Calculated properties

| formula | symmetry | case | method | remark | result |
|---|---|---|---|---|---|
| [1-10] asymmetric tilt boundary Σ3(77-2)/(1 1 10) in BCC Nb | - | - | r2SCAN + Landauer transport | this method missed its lab check; may not be converged | specific resistance 0.543 fΩ m²; mean reflection coefficient for electrons arriving from the (77-2) grain 49.8 %; mean reflection coefficient for electrons arriving from the (1 1 10) grain 51.8 %; conductance per area from the Landauer formula 0.9347 ×10¹⁵ S/m² |
| TaIrSi | Pnma | r2SCAN structure, axes b < a < c | LAK + Boltzmann transport with a constant mean free path | the same calculation in r2SCAN missed its lab check; a component's sign depends on the scattering that is assumed | ordinary RH (B ∥ a, B → 0, 295 K) -1.96 ×10⁻¹⁰ m³/C; ordinary RH (B ∥ b, B → 0, 295 K) 3.65 ×10⁻¹⁰ m³/C; ordinary part of the weak-field Hall coefficient at 295 K for H//c (RH < 0 if electron-like) -11.6 ×10⁻¹⁰ m³/C; orientationally averaged weak-field ordinary Hall coefficient at 295 K -3.29 ×10⁻¹⁰ m³/C |
| hydroxylated α-Al2O3 (0001) facet with bridge-bonded OH at a surface concentration of 15.3/nm² | - | surface Al atom (bonded to 6 O, and to Al of the adsorbate; 3.1 Å below the adsorbate-free surface's top heavy atom) beside the adsorbed product of the step O-H* + (O)2AlCl* → (O)3Al* + HCl (earlier: AlCl3 monomer binds at O-H and loses Cl as HCl, then the grafted group loses Cl as HCl to another O-H), coverage 0.73 per nm² | PBEsol ΔSCF on r2SCAN+rVV10 geometries | its lab check passed, but had no case like this; its calibration, in a metal, may not carry over; the product may have lower forms | BE(Al 2p3/2) relative to E_vac of the surface prior to adsorption (single-line experimental calibration) 77.38 eV |
| a Si dangling bond (backed by three N) near the interface of Si3N4 on GaN(1-100) | - | 5.0 Å into the amorphous Si3N4 from interface 2, total charge 0, reaction: Si• + H2 → Si-H + H | r2SCAN+rVV10 + transition-state theory with a kT/h prefactor | one path at one site in one model; the released atom ends up bonded, not free; an end point may not be fully relaxed; the bonds that change differ from those named; more than one step, with one saddle converged; not checked against measurements | log10 of the ZPE-corrected forward rate constant in s⁻¹ at 125 °C 9.7; log10 of the ZPE-corrected forward rate constant in s⁻¹ at 400 °C 11.3 |